First-principles data

| Formula | Space group | System | Method | Result |
|---|---|---|---|---|
| Fr5CuO2Te | P4/mmm | - | PBEsol | minimum optical phonon frequency ω_min at the Γ point (imaginary modes negative) 24.42 cm^-1 |
| Rb2PbZnF6 | Fm-3m | at 5 GPa | r2SCAN | minimum optical phonon frequency ω_min at the Γ point (imaginary modes negative) -75.17 cm^-1; average high-frequency dielectric constant 2.598; directionally averaged long-wavelength refractive index 1.612; double refraction (ne − no) 0.000 |
| Mn2IrGe | P4/mmm | - | PBEsol | minimum optical phonon frequency ω_min at the Γ point (imaginary modes negative) 137.4 cm^-1 |
| hexagonal VB2 | - | - | HSE06 | minimum optical phonon frequency ω_min at the Γ point (imaginary modes negative) 494.0 cm^-1 |